DFT results

Compound  Symmetry  Case  Theory  Remark  Result
α-quartz SiO2  P3221  silicon-site arsenic neighboring a native oxygen interstitial, C1-symmetric defect with net charge -1  HSE06 at r2SCAN's lattice  -  bond length r(O–Si) at the defect centre (72-site cell, one-point Brillouin-zone sampling) 1.675 Å
amorphous InGaZnO_x (In/Ga/Zn molar ratio 3/1/2)  -  O atom (bonded to 3 In and 1 Ga; 3.78 Å from the defect) at interstitial H (charge -1; as H on metal; nearest metals Zn at 1.8 Å, In at 1.8 Å, Ga at 2.3 Å, Zn at 2.6 Å and In at 3.5 Å)  DFT-r2SCAN  such values missed their lab check; a learned potential made the glass; usually not the lowest form at this charge  C_Q(¹⁷O) 2.28 MHz; quadrupole asymmetry parameter η 0.07
amorphous indium-gallium oxide (1:1 In:Ga)  -  O atom (of those within 4 Å) whose 1s level changes most at interstitial H (charge -1)  r2SCAN ΔSCF  not checked against measurements; a learned potential made the glass; without the cell's charged background, about 0.2 eV higher per unit of positive charge; some sites include a lasting rearrangement of the glass; most sites probably have a lower form  mean shift in O 1s core-electron binding energy (ΔCEBE) across 16 sites, measured from the oxygen average in the defect-free film -0.19 eV; O 1s binding energy minus its mean over O atoms in the defect-free film, lowest of 16 sites -0.78 eV; highest O 1s core-level shift among 16 sites, relative to the mean O 1s binding energy of the defect-free film 0.58 eV; O 1s core-level binding energy shift relative to the O average in the defect-free film, averaged over the 5 sites bonded to 2 In and 1 Ga -0.42 eV; O 1s core-level binding energy shift relative to the O average in the defect-free film, averaged over the 6 sites bonded to 1 In and 2 Ga -0.01 eV
gas-phase ion-pair formation e⁻ + Se(NH2)(NEtMe) → Se(NH2)⁻ + NEtMe⁺ (rearranged) + e⁻  -  -  r2SCAN-D4//ωB97X-D3(BJ)  not checked against measurements  0 K thermochemical limit for the reaction 5.79 eV
cluster of 2 Au atoms on the clean Ta termination of θ-TaN(0001)  -  unreacted with the surface  r2SCAN+rVV10  this method missed its lab check; the slab's magnetism may be an artefact; the heaped form may be barely stable, or a saddle  energy of the heaped or upright form less the flat-lying form 2.62 eV
AlH(CH3)Cl* → AlHCl* + CH3* on Al/Co-terminated CoAl(110)  -  -  RPBE//rev-vdW-DF2  this method puts whole depositions too far uphill  reaction energy at infinite separation of the adsorbed species -0.12 eV
amorphous Ga-Zn oxide (Ga:Zn = 2:1)  -  Ga atom (neighbours O at 1.86, 1.86, 1.89 and 1.99 Å; nearest metal Ga at 3.05 Å; 3.23 Å from the defect) at an O vacancy (charge +1; the missing O was bonded to 3 Ga; nearest metals Ga at 1.6 Å, Ga at 1.9 Å, Ga at 2.1 Å, Zn at 3.2 Å and Ga at 3.2 Å)  LAK on r2SCAN geometries  not checked against measurements; a learned potential made the glass; the isotropic part lacks core polarization; this form is never the stable one in HSE06  A_iso(⁶⁹Ga) 59.9 MHz; smallest-magnitude principal component of the ⁶⁹Ga HFC tensor 56.6 MHz; intermediate-magnitude principal value of the ⁶⁹Ga hyperfine tensor 57.3 MHz; ⁶⁹Ga hyperfine principal value (largest in magnitude) 65.9 MHz
aqueous cleavage of the Ti-N bond of Ti(OH)3-NHTi(OH)3 (a cluster model of the oxidised surface of a nitride of Ti) by HF2⁻ with NH4⁺  -  extra explicit H2O: 3, etchant: 1 mol/L, preassociated, pathway: metal binds incoming ligand first  ωB97M-V/C-PCM//B3LYP-D4  this method missed its lab check; the change with temperature is unreliable; the metal has fewer neighbors than in many solids, so may react far more easily than its film; the metal may hold too few waters; ωB97M-V's barriers on metals are below measured ones; forms with a further bridge, which can be much lower, were left out  log10(k_Eyring/s⁻¹) per bond at 80 °C with 1 mol/L pre-associated etchant 7.4
reaction Ta(N(CH3)2)* → Ta(CH3NCH2)* + H* on Al-terminated Al3Ta(110)  -  -  harmonic transition-state theory on r2SCAN+rVV10//rev-vdW-DF2  the same calculation in rev-vdW-DF2 missed its lab check on barriers; the barrier may be too low, as DFT didn't follow the whole path  decadic logarithm of the forward rate coefficient in s⁻¹ at 200 °C 7.3; decadic logarithm of the forward rate coefficient in s⁻¹ at 300 °C 8.0; decadic logarithm of the forward rate coefficient in s⁻¹ at 400 °C 8.5; 300 °C reverse rate constant per site at unit coverages, log10(k/s⁻¹) 11.6
cubic GaAs  -  fluorine interstitial defect, defect charge -1, concentration 1e20 cm⁻³, carrier-phonon scattering not included  HSE06 (partly with r2SCAN force constants) + T-matrix and Boltzmann transport  the same calculation in r2SCAN missed its lab check on dopants that give free carriers; the defect's scattering is probably a little low  drop in κ_lat at room temperature 44 %; added lattice thermal resistivity Δ(1/κL) at room temperature 17 m K/kW
monoclinic HfO2  -  hafnium-site manganese, charge +2, spin 5/2, about C1 symmetry, nucleus: O with 3 Hf at 2.14 to 2.20 Å, 2.92 Å from the atom with the most spin  DFT-HSE06  -  oxygen-17 hyperfine interaction tensor eigenvalue closest to zero 14.0 MHz; oxygen-17 hyperfine interaction tensor eigenvalue with the middle absolute value 14.2 MHz; largest-magnitude principal value of the ¹⁷O hyperfine tensor -57.9 MHz; core contribution to the ¹⁷O Fermi contact term 20.3 MHz
gaseous H2S2⁻  -  doublet, anion of: disulfane  ωB97X-D3(BJ)  -  energy of zero-point vibrations 0.422 eV
amorphous SiO2 with an amorphous ZrO2 overlayer  -  O atom (bonded to 4 Zr at 2.05 to 2.57 Å; 4.8 Å into the amorphous ZrO2 from the interface) in a stack  PBEsol ΔSCF on HSE06 geometries  atoms' shifts narrowly missed their lab check; one small model of the interface  O 1s core-level shift with respect to the mean binding energy in the a-ZrO2 interior -0.01 eV; O 1s BE shift due to initial-state effects, relative to the average BE inside the a-ZrO2 layer -0.04 eV; final-state term of ΔEB(O 1s) relative to the mean line inside the a-ZrO2 0.03 eV
(10-10) surface of LaCl3  -  top La atom (originally bonded to 8 Cl) carrying 1 PMe3, surface unit cell of 1.96 nm²  r2SCAN+rVV10  -  atoms-in-molecules (AIM) Bader charge of La 2.10 e; Σq_Bader over the ligands 0.14 e; outward movement of the La atom 0.17 Å; shortest bond distance from the La atom to the surface 2.93 Å; number of bonds anchoring the lanthanum atom to the surface that remain 8
Al(CH3CH(CH2)CH3)3 adsorbed on Al/Rh-terminated RhAl(110)  -  -  rev-vdW-DF2  this method missed its lab check; some starts fell apart, so it may be short-lived  binding energy to the surface (negative if bound) -1.73 eV; formation energy referenced to solid Al and gas-phase CH4 and H2 6.08 eV
OSG (SiCOH) with two methyl groups per three Si atoms (modeled as Si27C18O45H54)  -  one HF molecule, in the limiting constriction of one cell, whose centre lies 1.94 Å from the nearest atom of the undistorted network, shortest contact 2.08 Å for H···O  transition-state theory on r2SCAN+rVV10  not checked against measurements; the glass is a bond-switching model; one of the path's saddles is unconfirmed, so the barrier may be too low; a lower path may be missing; uncertain by an order of magnitude or more; a real film may be far more permeable  log10 P at 200 °C for that cell (dilute-gas permeability P in mol/(m·s·Pa)) -12.2; log10 P at 400 °C for that cell (dilute-gas permeability P in mol/(m·s·Pa)) -12.6